Calculated properties

1. Li$_{2}$PtO$_{3}$ (C2/m, monoclinic), ion: O, by: vacancy, charge: 0, directions: 1: HSE06 (on a learned potential's structures, which DFT didn't relax again where its forces were small, with any size correction from that potential's own relaxations, and in HSE06's lattice) (remark: here with no correction for the supercell's size) migration barrier for O by vacancies in a neutral cell along the easiest path, by HSE06 3.29 eV